Crystal & Space group & Theory & Electronic DOS in a window of about ±0.2 eV centered on the Fermi energy [states/eV per atom] & Arithmetic mean of the Voigt and Reuss shear moduli [GPa] & Hill Young's modulus EH [GPa] & νH & Polycrystalline longitudinal sound velocity [km/s] & Transverse wave speed cT in a polycrystalline solid [km/s] \\
\hline
TiMoAl6 & C2/m & GGA-PBE & 0.254 & 96.73 & 229.8 & 0.188 & 7.823 & 4.851 \\